Simulation summary

According to MS-B86bl, a neutral Fe vacancy (site 2 of 5) in Fe7NiB4 (Amm2) (36-atom cell) has an electronic density of states near the Fermi level (within about 0.4 eV) of 0.552 states/eV per atom, a DOS spin polarization near E$_F$ of -29.96 %, a net spin magnetization integrated over the cell of 44.87 Bohr magnetons and a highest spin magnetic moment among all atomic sites of 2.533 Bohr magnetons. At the r2SCAN meta-GGA level, neutral O at an interstitial site in Si$_3$C (Cmcm) (32 atoms per supercell) shows an electronic density of states near the Fermi level (within about 0.4 eV) of 0.078 states/eV per atom. According to HSE06 hybrid DFT, PtCaGe (P31m) has an electronic density of states near the Fermi level (within about 0.4 eV) of 0.340 states/eV per atom. At the HSE06 hybrid DFT level, a F-for-O substitution (next to 2 Zr) in TaZr$_2$Ba$_3$O$_9$ (P-3m1) (1 out of 18) shows an electronic density of states near the Fermi level (within about 0.4 eV) of 0.201 states/eV per atom. According to HSE06 hybrid DFT, Ga$_3$Ni$_4$Sc$_4$Si (P2/m) has an electronic density of states near the Fermi level (within about 0.4 eV) of 0.469 states/eV per atom and a mixing energy relative to ScNiGa and ScNiSi in the Imma structure of -0.374 meV per atom. At the r2SCAN-L level, MoV$_2$B$_6$ (P6/mmm) shows an electronic density of states near the Fermi level (within about 0.4 eV) of 0.440 states/eV per atom. According to r2SCAN+D3(BJ), a neutral vacancy on the In sublattice in In$_2$TeSe (R-3m) (28 atoms per supercell) has an electronic density of states near the Fermi level (within about 0.4 eV) of 0.395 states/eV per atom. At the GFN1-xTB (tight binding) level, TaSi$_3$C$_4$ (Amm2) shows an electronic density of states near the Fermi level (within about 0.4 eV) of 0.350 states/eV per atom. At the r2SCAN meta-GGA level, a Te-for-Se substitution (site 2 of 7) in Pt$_2$V$_2$SSe$_7$ (Pm) (1 out of 14) (remark: doubtful: the average over energy may be far from the value at the Fermi level itself, and can even change the other way) shows an electronic density of states near the Fermi level (within about 0.4 eV) of 0.271 states/eV per atom. According to HSE06 hybrid DFT, a neutral Y vacancy in Y3Fe4Ga4 (I-42m) (33-atom cell) has an electronic density of states near the Fermi level (within about 0.4 eV) of 0.402 states/eV per atom and a DOS spin polarization near E$_F$ of 1.42 %. At the AM05 level, TiIrGe (P-62m) shows an electronic density of states near the Fermi level (within about 0.4 eV) of 0.721 states/eV per atom. At the HSE06 hybrid DFT level, Ga$_5$N$_3$P$_2$ (R3m) shows an electronic density of states near the Fermi level (within about 0.4 eV) of 0.032 states/eV per atom. According to vdW-DF-cx, an Al-for-Pt substitution (11-fold site) in hexagonal Pt$_2$Si (5.56% Al doping) has an electronic density of states near the Fermi level (within about 0.4 eV) of 0.198 states/eV per atom. At the r2SCAN+SOC level, Au$_2$Pt$_3$ (P-3m1) shows an electronic density of states near the Fermi level (within about 0.4 eV) of 0.822 states/eV per atom. At the r2SCAN meta-GGA level, a neutral Au vacancy in TiAu2Ga (P4/mmm) (32-atom cell) shows an electronic density of states near the Fermi level (within about 0.4 eV) of 0.515 states/eV per atom, a DOS spin polarization near E$_F$ of 16.46 %, a net spin magnetization integrated over the cell of 8.081 Bohr magnetons and a highest spin magnetic moment among all atomic sites of 0.792 Bohr magnetons. According to HSE06 hybrid DFT, a Li-for-Al substitution (site 2 of 2) in D022 Al$_3$V (1 out of 27) (remark: doubtful: the average over energy may be far from the value at the Fermi level itself, and can even change the other way) has an electronic density of states near the Fermi level (within about 0.4 eV) of 0.296 states/eV per atom. According to DFT (PBEsol), a Na-for-Hf substitution in Bi$_4$Zr$_3$Hf (Pmmn) (1 out of 4) has an electronic density of states near the Fermi level (within about 0.4 eV) of 0.588 states/eV per atom. At the vdW-DF3-opt1 level, Nb2W6Mo3 (C2/m) shows an electronic density of states near the Fermi level (within about 0.4 eV) of 0.512 states/eV per atom. At the r2SCAN+D3(BJ) level, a Ge-for-C substitution in GaNb$_2$C MAX phase (P6$_3$/mmc) (1 out of 8) shows an electronic density of states near the Fermi level (within about 0.4 eV) of 0.431 states/eV per atom. At the HSE06 hybrid DFT level, L12 TiIr3 (Pm-3m) shows an electronic density of states near the Fermi level (within about 0.4 eV) of 0.546 states/eV per atom. At the DFT (PBEsol) level, a Fe-for-Al substitution (next to 9 Al and 3 Mo) in Al$_5$Mo (R-3c) (10% Fe doping) shows an electronic density of states near the Fermi level (within about 0.4 eV) of 0.516 states/eV per atom, a DOS spin polarization near E$_F$ of -9.14 %, a net spin magnetization integrated over the cell of 1.685 Bohr magnetons and a highest spin magnetic moment among all atomic sites of 1.554 Bohr magnetons. At the HSE06 hybrid DFT level, delta-Al$_3$Pd$_2$ shows an electronic density of states near the Fermi level (within about 0.4 eV) of 0.206 states/eV per atom. According to HISS, a Gd-for-La substitution in In$_8$AuLa$_2$ (P4/mmm) (1 out of 8) has an electronic density of states near the Fermi level (within about 0.4 eV) of 0.335 states/eV per atom, a DOS spin polarization near E$_F$ of -0.24 %, a net spin magnetization integrated over the cell of 7.029 Bohr magnetons and a highest spin magnetic moment among all atomic sites of 7.208 Bohr magnetons. At the r2SCAN meta-GGA level, Sn substituting for Sb in In7As5Sb2 (C2/m) (1 in 4) shows an electronic density of states near the Fermi level (within about 0.4 eV) of 0.477 states/eV per atom.